B6 Re1 Sc2 in Pbam was studied in r2SCAN, where its electric field gradient (EFG) Vzz at rhenium nuclei equals 10.2 ×10²¹ V/m², its EFG asymmetry parameter η at the Re site equals 0.17, its magnitude of e²qQ/h at the Re site equals 478 MHz and its maximum rhenium nuclear quadrupole resonance (NQR) frequency equals 143 MHz.
Within HSE06, perovskite SmTiO3 (remark: 4f moments left out) is found to have a magnitude of the largest Ti magnetic moment within atomic spheres of 0.68 μ_B.
Ca1 Ga2 Mg5 in Immm was studied in r2SCAN, where its R(450 nm) equals 69 %, its R(550 nm) equals 67 %, its R(633 nm) equals 67 % and its R(650 nm) equals 67 %.
Within r2SCAN+rVV10, Se in C2221 is found to have a G-modulus of 6.3 GPa, an E of 16.5 GPa, a Poisson ratio of 0.30, a calculated density of 4.49 g/cc, a bulk modulus of elasticity of 13.7 GPa and an A^U of 5.1. Experimentally, Se (amorphous) has a shear modulus of 3.76 GPa (ultrasonic sound velocity), a Young's modulus of 10 GPa and a Poisson's ratio of 0.322 (293 K). Experimentally, Se (gray, P3121) has a density of 4.809 g/cm³ (298 K). Experimentally, Se (phase not stated) has a bulk modulus of 9.1 GPa (measurement temperature between 1 and 300 K).
Within r2SCAN, In1 Pd4 Ti1 Zn2 in P4/mmm is found to have a PDOS(EF) of titanium 3d orbitals per eV per atom of Ti of 1.52, a PDOS(EF) of palladium 4d orbitals per eV per atom of Pd of 0.23, a PDOS(EF) of zinc 3d orbitals per eV per atom of Zn of 0.006, a PDOS(EF) of indium 5s orbitals per eV per atom of In of 0.073 and a PDOS(EF) of indium 5p orbitals per eV per atom of In of 0.38.
Cu4 Mn1 Zn3 in R-3m was studied in r2SCAN, where its bulk elastic modulus equals 128 GPa.
Within r2SCAN, Pr2Re3Si5 in P4/mnc is found to have a Fermi-level density of states of 0.37 per eV per atom.
Within r2SCAN+rVV10, Bi1 Br6 Tb1 in C2 is found to have an average Bader charge of Tb of 2.02 e, an average Bader charge of Bi of 1.52 e and an average Bader charge of Br of -0.59 e.